Simulation summary

Formula	Symmetry	Functional	Remark	Piezo coefficient d31 [pC/N]	Piezo coefficient d32 [pC/N]	Piezo coefficient d33 [pC/N]	Piezo coefficient d34 [pC/N]	Piezo coefficient d35 [pC/N]	Piezo coefficient d36 [pC/N]
Fe1 O24 P6 W3	P1	r2SCAN+U and HSE06	signs depend on the cell's orientation	1.9	1.6	-2.6	1.2	-0.6	-0.2